[r²SCAN] MoSi2-type Zr2Pd (I4/mmm): formation enthalpy = -0.49 eV per atom
[HSE] Ba3CaCr4(PO4)8 (No. 5): formation enthalpy = -2.48 eV per atom
[r²SCAN] BaMg2Zn3 (Cmcm): formation enthalpy = -0.18 eV per atom
[r²SCAN] intermetallic EuPd2Al (No. 62): formation enthalpy = -0.80 eV per atom
[DFT-LDA] hafnium tantalum nitride HfTa2N (No. 129): formation enthalpy = -1.01 eV per atom
[r2SCAN+rVV10] Cs2GeSe4 (No. 12): formation enthalpy = -0.94 eV per atom
[r²SCAN] B2 GdAu: formation enthalpy = -0.84 eV per atom
[HSE] BaW2O6 (Cmcm): formation enthalpy = -2.35 eV per atom
[r²SCAN] Hg2CdSeS2 (No. 36): formation enthalpy = -0.40 eV per atom
[r2SCAN+rVV10] intermetallic Er4RuHg (No. 216): formation enthalpy = -0.46 eV per atom
[r2SCAN+rVV10] calcium tin telluride CaSn4Te5 (No. 166): formation enthalpy = -0.59 eV per atom
[r2SCAN+U+rVV10] La4SnO8 (C2/m): formation enthalpy = -3.22 eV per atom